Calculated properties

r²SCAN gives a film of BaSi6 on Si(001) an interfacial energy of 0.283 J/m2.
r²SCAN gives a film of ScSi on Ga2AsSb(001) an interfacial energy of -0.728 J/m2.
r²SCAN gives a film of La on Ge(001) an interfacial energy of -3.05 J/m2.
r²SCAN predicts that a film of C49-TiSi2 on In2AsP(001) has an interfacial energy of 0.475 J/m2.
r²SCAN gives a film of PtSi on Si(111) an interfacial energy of 0.818 J/m2.
r²SCAN gives a film of Rh on Ge(001) an interfacial energy of -1.29 J/m2.
r²SCAN gives a film of W on ZnS(110) an interfacial energy of 1.85 J/m2.
r²SCAN predicts that a film of Ti3SiC2 on InP(001) has an interfacial energy of -0.627 J/m2.
r²SCAN predicts that a film of Er3Si5 on Si(110) has an interfacial energy of 0.595 J/m2.
r²SCAN gives a film of ScSi on BeTe(110) an interfacial energy of 0.410 J/m2.
r²SCAN gives Sb on Cd2SeTe(110) an interfacial energy of 0.548 J/m2.
r²SCAN predicts that a film of IrGe on CdSe(10-10) has an interfacial energy of 1.05 J/m2.
r²SCAN gives a film of GdSi2 on Si(001) an interfacial energy of 0.771 J/m2.
r²SCAN predicts that TiSi2 on BeTe(110) has an interfacial energy of 1.20 J/m2.
r²SCAN gives V on ZnTe(001) an interfacial energy of 0.764 J/m2.
r²SCAN predicts that a film of Eu on InP(001) has an interfacial energy of -3.28 J/m2.
r²SCAN predicts that a film of Ti on CdSe(10-10) has an interfacial energy of -0.679 J/m2.
r²SCAN predicts that a film of TiAl on CdS(10-10) has an interfacial energy of -0.00707 J/m2.
r²SCAN gives a film of Al on Cd2SeTe(001) an interfacial energy of 0.670 J/m2.
r²SCAN gives a film of W on ZnTe(110) an interfacial energy of 2.29 J/m2.
r²SCAN gives a film of Gd on CdTe(001) an interfacial energy of -1.84 J/m2.
r²SCAN predicts that a film of CaSi on Si(110), with interfacial Pt has an interfacial energy of 0.158 J/m2.
r²SCAN gives a film of Hf3Si2 on BeTe(110) an interfacial energy of 1.06 J/m2.
r²SCAN gives a film of ZrGe on Si(001) an interfacial energy of 0.795 J/m2.
r²SCAN predicts that a film of TiSi2 on BAs(110) has an interfacial energy of 1.04 J/m2.
r²SCAN predicts that a film of Rh on BP(110) has an interfacial energy of -0.119 J/m2.
r²SCAN gives the Co/Pb interface an interfacial energy of 1.01 J/m2 and a separation work per unit interface area of 1.70 J/m2.
r²SCAN predicts that VGe2 on SiGe(001) has an interfacial energy of 1.11 J/m2.
r²SCAN predicts that a film of Er on InP(001) has an interfacial energy of -3.43 J/m2.
r²SCAN predicts that Re on InGaAs2(110) has an interfacial energy of 1.30 J/m2.
r²SCAN predicts that a film of Os on SiGe(110) has an interfacial energy of 1.25 J/m2.
r²SCAN gives a film of AuGa2 on CdSe(0001) an interfacial energy of 0.277 J/m2.